At the HSE03 level, CdZn₂Mg₄O₇ (space group #12) (remark: doubtful: it includes the strain energy of another functional's geometry) shows an excess enthalpy over a mechanical mixture of C2/m Mg₄Zn₃O₇ and C2/m Mg₄Cd₃O₇ of 19.40 meV/atom.